First-principles data

Task: estimate the MACE-MPA-0 (machine-learned potential) result for Zr₂CN (space group P3̄m1).
Answer: volume per atom 12.7 Å³/atom